Simulation summary

At the PBEsol level, Ba2ZrPdO6 (Fm-3m) shows a bulk modulus K of 167 GPa.

At the PBEsol level, CdZn$_2$Te$_3$ (C222$_1$, No. 20) shows a bulk modulus K of 47 GPa.